When Sr₂(SO₄)F₂ [C2/c] is calculated with DFT (r2SCAN), the formation energy is -3.02 eV per atom.
We ran DFT (r2SCAN) on NBT [P4mm] and found that its formation energy is -2.61 eV per atom.
When Ba2CrMn3P4 [P42/mcm] is calculated with r²SCAN+rVV10, the formation energy is -0.99 eV per atom.
We ran DFT (PBE) on Cs₂RbLaF₆ [P2₁/c] and found that its formation energy is -3.29 eV per atom.
We ran r²SCAN+rVV10 on MgVO2 [P-3m1] and found that its formation energy is -2.64 eV per atom.
When CoNi₃Si₂ [P-3m1] is calculated with DFT (r2SCAN), the formation energy is -0.42 eV per atom.
We ran DFT (r2SCAN) on Ta₂V₃Ge [P6₃/mmc] and found that its formation energy is -0.29 eV per atom.
When Cs₂NiVCl₆ [Fm-3m] is calculated with r²SCAN+rVV10, the formation energy is -1.81 eV per atom.
When Si₁₆Sb₈As₃₀Te₉ [P-3] is calculated with r²SCAN+rVV10, the formation energy is -0.07 eV per atom.
When rock-salt lanthanum monobismuthide (no spin) is calculated with DFT (r2SCAN), the formation energy is -1.31 eV per atom. When LaBi (NaCl type, Fm-3m) is measured, the formation enthalpy is -53 kcal/mol.
We ran r²SCAN+rVV10 on Cs₄NaBr₃ [Im-3m] and found that its formation energy is -1.41 eV per atom.
When Mg₂Ru₅Sn₃ [I4/m] is calculated with DFT (r2SCAN), the formation energy is -0.14 eV per atom.
When TlCo₂SbO₆ [P6₃/m] (no spin) is calculated with DFT (r2SCAN), the formation energy is -1.33 eV per atom.
We ran r²SCAN+D4 on TaI₄Br [Cc] and found that its formation energy is -0.61 eV per atom.
We ran DFT (r2SCAN) on CoGa₂Ge [P4₂/mnm] and found that its formation energy is 0.01 eV per atom.
We ran r²SCAN+rVV10 on VTcBr₆ [R3] and found that its formation energy is -0.88 eV per atom.
When RbNaIn₂Te₄ [P4/nbm] is calculated with r²SCAN+rVV10, the formation energy is -0.80 eV per atom.
When Na₂ZnH₄ [Pmn2₁] is calculated with DFT (PBE), the formation energy is -0.15 eV per atom.
When Ta3W2Al3B [P63/mcm] is calculated with DFT (PBE), the formation energy is -0.33 eV per atom.
When CsFe(OH)F₃ [Pnma] is calculated with DFT (r2SCAN), the formation energy is -2.33 eV per atom.
We ran DFT (r2SCAN) on ScHfNb₂C₄ [R3m] and found that its formation energy is -0.78 eV per atom.
When Zn₃MnS₄ [P3m1] is calculated with DFT (r2SCAN), the formation energy is -1.01 eV per atom.
We ran DFT (r2SCAN) on La₂PtCuSb₄ [I-42m] (no spin) and found that its formation energy is -0.86 eV per atom.
We ran DFT (PBE) on LuNiSn [Pnma] and found that its formation energy is -0.63 eV per atom.